Compound  Space group  Case  Method  Remark  Result
monoclinic hafnium dioxide  P2₁/c, monoclinic  point defect As_O, O site, CN = 3 (Hf), d_avg = 2.08 Å, M = 1 μB (q = +2), 0 μB (q = +1), metastable at q = +1  DFT-HSE06  it has rearranged away from the named sites; one charge is never the lowest (negative U); the host also self-traps holes; such values missed their lab check  PL band width W(0 K) for hole capture by the +1 state 0.49 eV
Cl⁻ + MoSCl⁺ ion-pair channel of gas-phase MoSCl₂ under electron impact  -  -  r²SCAN-D4//ωB97X-D3(BJ)  not checked against measurements  thermochemical onset at 0 K 8.90 eV
Ru_6/θ-TaN(0001) with 1 ML NH occupying the next N sites  -  lowest-energy structure found, unreacted with the surface  r²SCAN+rVV10  this method missed its lab check; rests on an intact structure that is metastable against reacting with the surface; the program warned about an electronic state; the slab's magnetism may be an artefact; an idealized termination  energy gain per atom on clustering of isolated adatoms (positive if clustering is favorable) 1.32 eV; formation energy per atom with respect to bulk metal 2.83 eV; cluster binding energy per atom with respect to atoms in vacuum (> 0 if bound) 3.84 eV; fragmentation energy, N → 4 + 2 atoms, both fragments adsorbed 3.48 eV
B adatom on the Mo(321) surface with an initial B areal density of 23.4 nm⁻²  -  simulation cell of 1.11 nm² in the surface plane  optB88-vdW//rev-vdW-DF2  the same calculation in rev-vdW-DF2 missed its lab check on clean surfaces; the layer has a lower arrangement that the search missed  E_form using BH₃ gas and H₂ gas as references -0.76 eV; change in adsorption energy relative to the clean surface (positive = weaker binding) 0.42 eV
missing O atom with 2 F atoms added, near the boundary of amorphous HfO₂ on amorphous SiO₂  -  at a depth of 0.3 Å in amorphous HfO₂ from interface 1  DFT-r2SCAN  one site in one model; shallow levels aren't counted  Fermi-level-independent charge state in the band gap of amorphous HfO₂ 0.00 e
V_O in a-Ga-Zn-O (Ga:Zn = 1:2)  -  sample #6 (156 atoms), Fermi level at the CBM, relative to ½O₂  DD-PBE0  a learned potential made the glass; not checked against measurements; corrected for the glass's own relaxation  ΔEf of the most stable configuration among the sites, q = 0 2.86 eV
CH₃CCHCCH* on Al/Co-terminated CoAl(110)  -  -  rev-vdW-DF2  -  d(C_ads–Co_surf), shortest 1.91 Å; d(C_ads–Al_surf), shortest 2.07 Å; max. C-C bond length (adsorbate) 1.52 Å
CH₃C(CH₂)OH on Si-terminated CoSi₂(111)  -  -  r²SCAN+rVV10//rev-vdW-DF2  the same calculation in rev-vdW-DF2 missed its lab check  adsorption energy (negative values indicate binding) -0.98 eV; reaction energy to form it from the gases CH₄, H₂O and H₂ 2.74 eV
the gas-phase dissociative electron attachment e⁻ + nPrOH → CH3CH2CHOH⁻ + H  -  parent molecule: 1-propanol  CCSD(T)//ωB97X-D3(BJ)  not checked against measurements  thermochemical onset at 0 K 4.11 eV
nitrogen substituting for oxygen in amorphous indium gallium zinc oxide (In:Ga:Zn = 4:2:3)  -  O site, originally CN = 4 with r(O–Ga) = 1.89, 1.92 Å and r(O–In) = 2.29, 2.30 Å, EC − EF = 0, w.r.t. ½N₂ and ½O₂  DFT-r2SCAN  a learned potential made the glass; not checked against measurements, and a related check on crystals missed; a single hole may be bound too weakly; one site in one model  E_f (q = 0) 4.36 eV
surface reaction cyclo[CCCHCHCH]* → CCHCHCHC* over the Al/Ni-terminated (110) plane of NiAl  -  -  rev-vdW-DF2  this method missed its lab check  Ea from the adsorbed reactant 0.70 eV
ruthenium aluminide  Pm-3m, cubic  point defect Pd_Ru  RPBE on r²SCAN geometries  not checked against measurements  Pd impurity formation energy, referenced to bulk Pd and bulk Ru -0.90 eV